r²SCAN+rVV10 run on non-crystalline Si3N4 with 4.3 surface NH2 and 4.3 surface NH per square nanometer, SiH3(NSi2H6) adsorbed, A = 1.16 nm² per cell (remark: one patch of a glass that a learned potential made; the slab has a lower form) finished: shortest distance from the molecule's Si to the surface's N = 2.56 Å, elongation of the molecule's most stretched Si-N bond on adsorption = 3 %, net Bader charge of the adsorbed molecule = -0.05 e